DFT results

Ga₄IrRh₃ [P4/mmm, #123] | r2SCAN meta-GGA | Rh 4d PDOS per atom integrated over occupied states: 8.4 | mean energy of the filled rhodium 4d states measured from the Fermi level: -3.30 eV | Ir 5d PDOS per atom integrated over occupied states: 8.1 | mean energy of the filled iridium 5d states measured from the Fermi level: -3.63 eV | Ga 4s PDOS per atom integrated over occupied states: 1.0 | mean energy of the filled gallium 4s states measured from the Fermi level: -8.44 eV
AgBaTe₃V [P2₁/m, #11] | r²SCAN+rVV10 | bare plasma frequency ωpl: 0.98 eV | rms Fermi velocity ⟨v_F²⟩^(1/2): 1.70 ×10⁵ m/s | ρ·λ: 103 ×10⁻¹⁶ Ω m² | minimum plasma frequency: 0.55 eV | ħω_p (max): 1.40 eV | ρλ product along the best axis: 55.7 ×10⁻¹⁶ Ω m²
ordered Hg₀.₂₅Cd₀.₇₅Te [P4̄m2, #115] | r²SCAN+rVV10 shifted to the HSE06 gap | refractive index perpendicular to the c axis at 589 nm: 3.23 | c-axis refractive index at 589 nm: 3.18
AgBaSe₄Te₂ [I4̄2m, #121] | r²SCAN+rVV10 | interband imaginary permittivity ε″ at 3 eV: 4.2 | interband imaginary permittivity ε″ at 5 eV: 5.9